DFT results

3C-SiC [F-43m], interstitial Fe, neutral, 2 unpaired electrons, 1e20 defects/cm³ by r2SCAN + T-matrix and Boltzmann transport (remark: this method missed its lab check; leaves out scattering by the defect's spin or reorientation; may not be converged in the phonon mesh) => phonon thermal conductivity at 300 K including only the defect's force-constant perturbation and not its mass 252 W/m·K